Simulation summary

formula  space group  theory  remark  energy of mixing ΔE_mix (reference states: Mg2CdS2Se and Zn2CdS2Se, both in space group Cmc21) [meV per atom]
MgZn3Cd2S4Se2  P1, triclinic  DFT (LDA)  doubtful: it includes the strain energy of another functional's geometry  3.952